Simulation summary

| Formula | Symmetry | Functional | Refractive index at long wavelengths | Electronic permittivity | Refractive index at 589 nm | Birefringence at long wavelengths | Birefringence at 589 nm | Abbe number |
|---|---|---|---|---|---|---|---|---|
| C$_{22}$H$_{27}$CoO$_{6}$Ti | P1, No. 1 | r2SCAN+rVV10 shifted to the HSE06 gap | 1.77 | 3.13 | 1.82 | 0.062 | 0.075 | 22 |